Computed values

A neutral La vacancy in rock-salt LaSe [Fm-3m] (32-atom cell, Se-rich) was studied in DFT-PBE, where its formation energy equals -2.1 eV. Neutral Sb on the P site in ordered AlP0.25Sb0.25As0.5 [I-4] (32-atom supercell, referenced to the pure elements) was studied in PBEsol+D3(BJ) (remark: doubtful: it includes the strain energy of another functional's geometry), where its formation energy equals 0.9 eV. A neutral Ge-site vacancy in ordered Ge0.5Si0.5O2 [Cmmm] (24-atom supercell, referenced to the pure elements) was studied in DFT-PBE (remark: doubtful), where its formation energy equals 10.3 eV. A neutral O-site vacancy (site 2 of 2) in 4H-barium ruthenium trioxide (40-atom supercell, referenced to the pure elements) was studied in MACE-MPA-0 (machine-learned potential), where its formation energy equals 3.9 eV. A neutral Al vacancy (next to 8 Al and 4 Cu) in CuAl4 [Immm] (35-atom cell, Al-rich) was studied in DFT-PBEsol, where its formation energy equals 0.5 eV. Within PBE+D3, a neutral Al-site vacancy in KAlF4 (potassium aluminium tetrafluoride) [P4/mbm] (24-atom supercell, referenced to the pure elements) (remark: doubtful: it includes the strain energy of another functional's geometry) is found to have a formation energy of 16.8 eV. Within r²SCAN+D3(BJ), neutral In on the Cu site in In4CuAg [I422] (24-atom supercell, referenced to the pure elements) is found to have a formation energy of 0.4 eV. Within DFT (r2SCAN), a neutral O-site vacancy (next to 1 Ti and 2 Zr) in ordered Hf0.25Zr0.5Ti0.25O2 [C222] (36-atom supercell, referenced to the pure elements) is found to have a formation energy of 6.2 eV. Within PET-OMAD-S (machine-learned potential), neutral Se on the S site (site 1 of 3) in ordered GaSe0.25S0.75 [P3m1] (32-atom supercell, referenced to the pure elements) (remark: doubtful: it includes the strain energy of another functional's geometry) is found to have a formation energy of 0.2 eV. A neutral Te-site vacancy (site 2 of 2) in ordered WS0.5Se0.5Te [P3m1] (24-atom supercell, referenced to the pure elements) was studied in MACE-MPA-0 (machine-learned potential) (remark: doubtful: it includes the strain energy of another functional's geometry), where its formation energy equals 1.3 eV. The neutral Sb self-interstitial in pyrochlore sodium metaantimonate (40-atom supercell, referenced to the pure elements) was studied in PET-OMat-S (machine-learned potential), where its formation energy equals 2.7 eV. Within PBE+D3(BJ), a neutral Pt-site vacancy in PtIrO4 [P-3m1] (24-atom supercell, referenced to the pure elements) is found to have a formation energy of 3.7 eV. Within DFT (r2SCAN), a neutral Ga-site vacancy in Ga2AlAs3 [I-4m2] (54-atom supercell, referenced to the pure elements) (remark: doubtful: it includes the strain energy of another functional's geometry) is found to have a formation energy of 4.0 eV. A neutral vacancy (site 1 of 2) in dhcp palladium (in-plane strain: +1% biaxial, plane: (0001), cell size: 36 atoms, μi = μi(pure element)) was studied in MEAM (force field), where its formation energy equals 1.6 eV. A neutral O-site vacancy (next to 3 Mg and 3 Zn) in ZnMg2O3 [C2/m] (-1% equibiaxial strain in (11-20) ∥ cubic {110}, supercell size: 24 atoms, pure elemental reservoirs) was studied in PBE+D3(BJ) (remark: doubtful: it includes the strain energy of another functional's geometry), where its formation energy equals 5.2 eV. Within MACE-MPA-0 (machine-learned potential), a neutral As-on-Sb antisite (site 1 of 2) in In2Al2AsSb3 [Pmm2] (32-atom cell, from the pure elements) is found to have a formation energy of -0.3 eV. Within DFT (LDA), a neutral Zr-on-Zn antisite in ZrNi4Zn [F-43m] (24-atom cell, from the pure elements) (remark: doubtful: it includes the strain energy of another functional's geometry) is found to have a formation energy of -0.2 eV. Within SCAN, a neutral C-site vacancy (site 1 of 2) in Nb4C3N [Fmm2] (24-atom supercell, referenced to the pure elements) (remark: doubtful: it includes the strain energy of another functional's geometry) is found to have a formation energy of 1.0 eV. The neutral Ge self-interstitial in Ge2BiSb3Te8 [Pm] (28-atom supercell, referenced to the pure elements) was studied in MS2 (remark: doubtful: it includes the strain energy of another functional's geometry), where its formation energy equals 1.0 eV. Within DFT (LDA), a neutral Ga-site vacancy in a sheet of GaTe (gallium monotelluride) (+2.4% in-plane biaxial strain, 36-atom supercell, Te-rich conditions) (remark: doubtful: it includes the strain energy of another functional's geometry) is found to have a formation energy of 2.2 eV. Within PBE+D3(BJ), a neutral Cu interstitial in MgCd2ZnS4 [Pm] (32-atom cell, from the pure elements) (remark: doubtful: it includes the strain energy of another functional's geometry) is found to have a formation energy of 2.4 eV. A neutral interstitial Cu atom in Ca3PI3 [I4132] (28-atom supercell, referenced to the pure elements) was studied in DFT-PBEsol, where its formation energy equals 1.9 eV. A neutral N vacancy (next to 3 Ge and 1 Si) in SiGe5N8 [R-3m] (28-atom cell, from the pure elements) was studied in PET-OMat-S (machine-learned potential), where its formation energy equals 1.7 eV. Within DFT-PBE, a neutral Si-on-C antisite (site 2 of 2) in Si2CGe [P3m1] (32-atom cell, from the pure elements) is found to have a formation energy of -0.1 eV.